| compound | space group | functional | lattice constant a [Å] | unit cell dimension b [Å] | c [Å] |
|---|---|---|---|---|---|
| TiTa2C2 | C2/c | r2SCAN | 5.360 | 9.343 | 5.373 |